At the HISS level, a Fe interstitial defect (Fe_i) in zinc-blende Si0.5Ge0.5 (an ordered alloy, net spin 3 μB at charge +1 and 2 μB at charge 0) (remark: such values missed their lab check) shows a structural relaxation energy of the q = +1 state from the atomic positions of the q = 0 state of 0.15 eV, a S (q = +1, from the q = 0 geometry) of 6.5, an accepting-mode phonon energy ħΩ for charge state +1, along the +1/0 configuration coordinate of 22 meV, a structural relaxation energy of the q = 0 state from the atomic positions of the q = +1 state of 0.14 eV, a S (q = 0, from the q = +1 geometry) of 6.2 and an accepting-mode phonon energy ħΩ for charge state 0, along the +1/0 configuration coordinate of 23 meV.
At the RPBE//rev-vdW-DF2 level, CH3NCCH2_ad → CH3NCCH_ad + H_ad on the (010) facet of ScSi terminated by both Sc and Si (axis lengths c < a < b) (remark: not checked against measurements) shows a Δ_rE for separately adsorbed species of -0.19 eV.
At the r2SCAN on HSE06 geometries level, Ge on Si's site next to interstitial Si in diamond cubic Si in Fd-3m (charge +1, spin 1/2, about Cs symmetry, nucleus: Si with 4 Si at 2.35 to 2.37 Å, 4.47 Å from the atom with the most spin) (remark: this charge is never the stable one) shows a spin density integrated over the atom's Voronoi cell of 0.025 electrons.
According to harmonic transition-state theory on r2SCAN+rVV10//rev-vdW-DF2, NH2NH* → NHNH* + H* on Ir(111) already carrying 13.6 × 10¹⁴ F adatoms/cm² (1.03 nm² cell) (remark: the same calculation in rev-vdW-DF2 missed its lab check on clean surfaces' barriers; the barrier may be too high, as the path starts above the reactants' lowest state) has a decadic logarithm of the forward rate coefficient in s⁻¹ at 200 °C of 0.4, a decadic logarithm of the forward rate coefficient in s⁻¹ at 300 °C of 2.7, a decadic logarithm of the forward rate coefficient in s⁻¹ at 400 °C of 4.3 and a common logarithm of the rate constant of the back reaction in s⁻¹ per site, at 300 °C and unit coverages of 4.5.
According to r2SCAN, a freestanding [010]-oriented nanowire, 1 nm in diameter, of NiSi (nickel monosilicide) in Pnma (22 atoms per repeat, as Ni11Si11, 300 K, current along the wire) (remark: not checked against measurements; another spin state competes) has a G_ball (ΔE_F = -0.2 eV) of 6.17 G₀, a G_ball (ΔE_F = -0.1 eV) of 6.86 G₀, a G_ball (ΔE_F = +0.1 eV) of 5.94 G₀ and a G_ball (ΔE_F = +0.2 eV) of 6.49 G₀.
According to RPBE//r2SCAN+rVV10, the reaction Al(CH3)3(g) + H* → Al(CH3)2* + CH4(g) (exchange with a surface group; the two bonds swap partners) at a surface C atom on SiC (4H polytype, (000-1) face, H-covered) (0.98 nm² cell) (remark: not checked against measurements) has a ΔE‡ relative to the adsorbed reactants of 1.78 eV, an energy of the activated complex with the isolated reactants taken as zero of 2.02 eV, a reverse activation energy relative to the adsorbed products of 2.03 eV and an overall kinetic barrier (largest E_later − E_earlier over all pairs of states, counting desorption) of 2.02 eV.
According to PBEsol ΔSCF on r2SCAN+rVV10 geometries, a surface Zr atom (bonded to 6 O, and to 2 F of the adsorbate; 0.4 Å below the adsorbate-free surface's top heavy atom) beside reacted XeF2 (split into Xe (on Zr) and 2 × F (on Zr)) on bare monoclinic ZrO2(-111) (coverage 0.75 per nm²) (remark: its lab check passed, but had no case like this; its calibration, in a metal, may not carry over; other products may be lower; less sure for a transition metal in a compound) has an E_B(Zr 3d5/2) (adsorbate-free surface E_vac = 0, calibrated to one experimental line) of 186.51 eV.
According to transition-state theory on rev-vdW-DF2//r2SCAN+rVV10, dichlorobis(cyclopentadienyl)hafnium adsorbed on Mo(110) (clean surface) (1.12 nm² cell) (remark: this method missed its lab check on desorption) has an Arrhenius parameter E_a of molecular desorption at 250 °C of 2.05 eV, a log10[k_des,mol (s⁻¹)] at 150 °C of -6.3, a log10[k_des,mol (s⁻¹)] at 250 °C of -1.6, a log10[k_des,mol (s⁻¹)] at 350 °C of 1.6 and a log10[k_des,mol (s⁻¹)] at 450 °C of 3.8.